| Crystal | Space group | System | Theory | Remark | Result |
|---|---|---|---|---|---|
| GaIrS | Pmn21, No. 31 | - | DFT (r2SCAN) | - | highest polar LO phonon frequency 419 cm^-1 |
| Cu(NO3)2 | P-1 | at 300 K | r²SCAN+rVV10 | - | κ_ph ∥ a 7.0 W/m-K; LTC along the b-axis 3.5 W/m-K; LTC along the c-axis 1.2 W/m-K |
| SrGeSeO6 | P312 | at 600 K | DFT (r2SCAN) | - | median mean free path of heat-carrying phonons 14 nm; median heat-carrier speed 3.4 km/s; thermal-conductivity-weighted median phonon lifetime 4.5 ps |
| Sr2La2CoFeO8 | Pm, No. 6 | - | r²SCAN+U | has imaginary modes; without LO-TO splitting | maximum zone-center phonon frequency (no LO-TO splitting) 648 cm^-1 |